Calculated properties

When yttrium iron oxide (YFe2O4) in No. 2 is calculated with r2SCAN+U, the largest local spin moment inside an integration sphere is 3.86 μB. We ran r2SCAN on barium calcium magnesium fluoride (Ba2CaMg3F12) in No. 166 and found that its electron eff. mass (ab plane) is 0.52 m₀ and its m_e* along c is 0.53 m₀. We ran r2SCAN on LaAu2 in I41/amd and found that its spectral width of the indefinite-permittivity range is 0.00 eV and its interband ε_2 averaged over 800–2500 nm is 33. We ran r2SCAN on cerium europium sulfide (CeEu4S5) in No. 139 and found that its first-neighbor distance r(Ce–S) is 2.91 angstrom and its first-neighbor distance r(Eu–S) is 2.92 angstrom. When Mg3Ni2Si4 in C2/m is calculated with r2SCAN, the first-neighbor distance r(Ni–Si) is 2.24 angstrom, the first-neighbor distance r(Mg–Ni) is 2.71 angstrom and the first-neighbor distance r(Mg–Si) is 2.81 angstrom. When tantalum tungsten selenide (TaWSe4) in No. 6 is calculated with r2SCAN+rVV10, the abs(m_spin) on W (SOC) is 0.18 μB. When sodium barium arsenide (NaBaAs2) in No. 62 is calculated with r2SCAN+rVV10, the Drude plasma energy ħΩ_p is 3.87 eV, the √⟨v_F²⟩ is 8.26 ×10⁵ m/s, the bulk resistivity × electron mean free path is 33.3 ×10⁻¹⁶ Ω m², the smallest principal plasma frequency is 0.76 eV, the maximum plasma frequency is 6.59 eV and the electrical resistivity times electron mean free path (ρ·λ) for transport along the best axis is 12.4 ×10⁻¹⁶ Ω m². We ran r2SCAN+rVV10 on Tl5Br2F3 in No. 12 and found that its VB1–VB2 splitting is 0.48 eV. We ran r2SCAN+U on potassium nickel protactinium oxide (KNiPaO4) in No. 74 and found that its E_above_hull is 235 meV atom⁻¹, its crystal density is 6.15 g/cm³ and its heat of formation with spin-orbit effects included is -2.601 eV per atom. We ran HSE06 on EuBr2·6H2O in No. 150 and found that its calculated E_g^dir is 2.44 eV. We ran r2SCAN+rVV10 on Tl2BeSiTe4 in I-42m and found that its average net Bader charge per Tl atom is 0.48 e, its average net Bader charge per Be atom is 1.54 e, its average net Bader charge per Si atom is 0.87 e and its average net Bader charge per Te atom is -0.84 e. We ran r2SCAN on HoWO4Cl in No. 12 and found that its mean atomic volume is 17.1 Å³/atom. When lanthanum manganese scandium sulfide (La2MnScS6) in No. 14 is calculated with r2SCAN, the 46 component of the elastic stiffness tensor in Voigt notation is 2.1 GPa. When tantalum gallium carbide (Ta5Ga2C3) in No. 166 is calculated with r2SCAN, the density of states at the Fermi level is 0.20 per eV per atom. When Nd7O5(SeO3)4Cl3 in No. 2 is calculated with r2SCAN, the electron density-of-states effective mass is 5.0 m₀, the N_c at 300 K is 2.8e+20 cm⁻³, the ΔE to next CB is 0.05 eV, the m_h is 12 m₀, the hole density-of-states effective mass is 7.4 m₀ and the 300 K effective density of valence-band states N_V is 5e+20 cm⁻³. We ran r2SCAN on magnesium tin oxide (MgSn2O5) in No. 63 and found that its electric field gradient V_zz at Mg is 1.22 ×10²¹ V/m², its EFG asymmetry (Mg) is 0.07, its magnitude of the Mg quadrupole coupling constant is 5.86 MHz, its highest nuclear quadrupole resonance frequency of magnesium is 1.76 MHz, its electric field gradient V_zz at Sn is -5.21 ×10²¹ V/m² and its EFG asymmetry (Sn) is 0.57.